Compound & Symmetry & System & Method & Remark & ⁹¹Zr dipolar hyperfine term T (A∥ = a$_{iso}$ + 2T) [MHz] \\
\hline
monoclinic O$_{2}$Zr & P2$_{1}$/c, no. 14 & F$_{\mathrm{O}}$-Hf$_{\mathrm{Zr}}$ associate, charge 0, spin 1/2, on the O site with 3 Zr at a mean 2.09 Å, about C1 symmetry, nucleus: Zr with 7 O at 2.04 to 2.28 Å, 3.37 Å from the atom with the most spin & HSE06 hybrid DFT & hardly checked against measurements for such a metal; the orbital term is left out, and may be large; the isotropic part lacks core polarization & -1.29 \\